With DFT-HSE06, we obtain for ordered GeS0.25Se0.25Te0.5 (No. 160) (-1.5% biaxial (0001) strain at constant perpendicular cell length) a theoretical E_g^dir of 0.955 eV.